Calculated properties

We ran G0W0@r2SCAN on Zn$_{4}$Pt (space group Cmcm) and found that its hot-electron lifetime at 2 eV (G0W0) is 17.6 fs, its electron inelastic mean free path λ at 2 eV in the G0W0 approximation is 18.0 nm, its electron inelastic mean free path λ at 5 eV in the G0W0 approximation is 4.0 nm, its G0W0 hole lifetime at 2 eV is 14.9 fs and its G0W0 hole inelastic mean free path at 2 eV is 9.0 nm.
We ran G0W0@r2SCAN on Cu$_{4}$MgP$_{2}$ (space group R$\bar{3}$m) and found that its hot-electron lifetime at 2 eV (G0W0) is 14.5 fs, its electron inelastic mean free path λ at 2 eV in the G0W0 approximation is 10.4 nm, its electron inelastic mean free path λ at 5 eV in the G0W0 approximation is 2.8 nm, its G0W0 hole lifetime at 2 eV is 10.8 fs and its G0W0 hole inelastic mean free path at 2 eV is 4.3 nm.
We ran G0W0@r2SCAN on Al$_{2}$HgAg$_{2}$ (space group I4/mmm) and found that its hot-electron lifetime at 2 eV (G0W0) is 11.4 fs, its electron inelastic mean free path λ at 2 eV in the G0W0 approximation is 13.2 nm, its electron inelastic mean free path λ at 5 eV in the G0W0 approximation is 3.7 nm, its G0W0 hole lifetime at 2 eV is 11.5 fs and its G0W0 hole inelastic mean free path at 2 eV is 13.0 nm.
When PbTe$_{3}$ (space group P4/mmm) is calculated with G0W0@r2SCAN, the hot-electron lifetime at 2 eV (G0W0) is 5.9 fs, the electron inelastic mean free path λ at 2 eV in the G0W0 approximation is 6.9 nm, the electron inelastic mean free path λ at 5 eV in the G0W0 approximation is 3.4 nm, the G0W0 hole lifetime at 2 eV is 10.5 fs and the G0W0 hole inelastic mean free path at 2 eV is 9.8 nm.
We ran G0W0@r2SCAN on WGe$_{2}$ (space group I4/mmm) and found that its hot-electron lifetime at 2 eV (G0W0) is 16.2 fs, its electron inelastic mean free path λ at 2 eV in the G0W0 approximation is 10.0 nm, its electron inelastic mean free path λ at 5 eV in the G0W0 approximation is 2.6 nm, its G0W0 hole lifetime at 2 eV is 15.9 fs and its G0W0 hole inelastic mean free path at 2 eV is 6.8 nm.
When triclinic IrTe2 (space group P-1) is calculated with G0W0@r2SCAN, the hot-electron lifetime at 2 eV (G0W0) is 11.9 fs, the electron inelastic mean free path λ at 2 eV in the G0W0 approximation is 5.3 nm, the electron inelastic mean free path λ at 5 eV in the G0W0 approximation is 1.6 nm, the G0W0 hole lifetime at 2 eV is 5.2 fs and the G0W0 hole inelastic mean free path at 2 eV is 0.9 nm.
We ran G0W0@r2SCAN on HfCl (space group P4/nmm) and found that its hot-electron lifetime at 2 eV (G0W0) is 3.4 fs, its electron inelastic mean free path λ at 2 eV in the G0W0 approximation is 1.1 nm, its electron inelastic mean free path λ at 5 eV in the G0W0 approximation is 0.4 nm, its G0W0 hole lifetime at 2 eV is 1.7 fs and its G0W0 hole inelastic mean free path at 2 eV is 0.7 nm.
When Sc3HfN4 (space group Cmmm) (start: r²SCAN) is calculated with G0W0@r2SCAN, the hot-electron lifetime at 2 eV (G0W0) is 6.5 fs, the electron inelastic mean free path λ at 2 eV in the G0W0 approximation is 5.1 nm and the electron inelastic mean free path λ at 5 eV in the G0W0 approximation is 0.8 nm.
We ran G0W0@r2SCAN on NbW3 (space group R-3m) and found that its hot-electron lifetime at 2 eV (G0W0) is 16.0 fs, its electron inelastic mean free path λ at 2 eV in the G0W0 approximation is 11.9 nm, its electron inelastic mean free path λ at 5 eV in the G0W0 approximation is 1.6 nm, its G0W0 hole lifetime at 2 eV is 10.1 fs and its G0W0 hole inelastic mean free path at 2 eV is 4.2 nm.
When TiScN$_{2}$ (space group R$\bar{3}$m) is calculated with G0W0@r2SCAN, the hot-electron lifetime at 2 eV (G0W0) is 2.5 fs, the electron inelastic mean free path λ at 2 eV in the G0W0 approximation is 0.6 nm, the electron inelastic mean free path λ at 5 eV in the G0W0 approximation is 0.5 nm, the G0W0 hole lifetime at 2 eV is 7.1 fs and the G0W0 hole inelastic mean free path at 2 eV is 4.0 nm.
When RhCoFe$_{2}$ (space group Fm$\bar{3}$m) (start: r²SCAN) is calculated with G0W0@r2SCAN, the hot-electron lifetime at 2 eV (G0W0) is 2.8 fs, the electron inelastic mean free path λ at 2 eV in the G0W0 approximation is 1.4 nm, the G0W0 hole lifetime at 2 eV is 12.8 fs, the G0W0 hole inelastic mean free path at 2 eV is 2.6 nm, the electron inelastic mean free path λ at 5 eV in the G0W0 approximation is 1.1 nm and the λ$_{maj}$/λ$_{min}$ for electrons at 2 eV (G0W0) is 30.3.
We ran G0W0@r2SCAN on SnMg$_{2}$N (space group Pbcm) (start: r²SCAN) and found that its hot-electron lifetime at 2 eV (G0W0) is 8.6 fs, its electron inelastic mean free path λ at 2 eV in the G0W0 approximation is 10.4 nm, its G0W0 hole lifetime at 2 eV is 5.1 fs, its G0W0 hole inelastic mean free path at 2 eV is 2.1 nm and its electron inelastic mean free path λ at 5 eV in the G0W0 approximation is 2.1 nm.
When Au$_{3}$PdH (space group P4/nmm) (start: r²SCAN) is calculated with G0W0@r2SCAN, the hot-electron lifetime at 2 eV (G0W0) is 14.2 fs, the electron inelastic mean free path λ at 2 eV in the G0W0 approximation is 16.9 nm, the G0W0 hole lifetime at 2 eV is 14.9 fs, the G0W0 hole inelastic mean free path at 2 eV is 4.0 nm and the electron inelastic mean free path λ at 5 eV in the G0W0 approximation is 2.8 nm.
We ran G0W0@r2SCAN on CrP (space group P$\bar{6}$m2) and found that its hot-electron lifetime at 2 eV (G0W0) is 4.1 fs, its electron inelastic mean free path λ at 2 eV in the G0W0 approximation is 1.7 nm, its electron inelastic mean free path λ at 5 eV in the G0W0 approximation is 0.9 nm, its G0W0 hole lifetime at 2 eV is 4.9 fs and its G0W0 hole inelastic mean free path at 2 eV is 1.2 nm.
When TiZr$_{5}$Sc$_{3}$ (space group P$\bar{6}$2m) (start: r²SCAN) is calculated with G0W0@r2SCAN, the hot-electron lifetime at 2 eV (G0W0) is 5.8 fs, the electron inelastic mean free path λ at 2 eV in the G0W0 approximation is 0.9 nm, the G0W0 hole lifetime at 2 eV is 2.2 fs, the G0W0 hole inelastic mean free path at 2 eV is 0.6 nm and the electron inelastic mean free path λ at 5 eV in the G0W0 approximation is 0.3 nm.
We ran G0W0@r2SCAN on ordered Zr$_{0.5}$Ti$_{0.5}$ (space group Amm2) (start: r²SCAN) and found that its hot-electron lifetime at 2 eV (G0W0) is 3.0 fs, its electron inelastic mean free path λ at 2 eV in the G0W0 approximation is 0.6 nm, its G0W0 hole lifetime at 2 eV is 3.0 fs, its G0W0 hole inelastic mean free path at 2 eV is 0.6 nm and its electron inelastic mean free path λ at 5 eV in the G0W0 approximation is 0.2 nm.